| compound | space group | theory | result |
|---|---|---|---|
| tetragonal LiIn₅ | P4/mmm | PET-OMat-S (machine-learned potential) | modulus of rigidity (Hill average) 8.16 GPa; E_VRH 22.62 GPa; C11 50.96 GPa; C12 24.27 GPa; C13 26.74 GPa; C33 40.02 GPa |
| orthorhombic MgHgZn₂O₄ | Pmm2 | GGA-PBEsol | modulus of rigidity (Hill average) 28.22 GPa; E_VRH 78.66 GPa; VRH Poisson's ratio 0.394; longitudinal wave velocity of the polycrystalline aggregate 4.894 km s⁻¹; transverse sound velocity vt of the polycrystalline aggregate 2.050 km s⁻¹; Debye temperature from elastic wave velocities 293.8 K |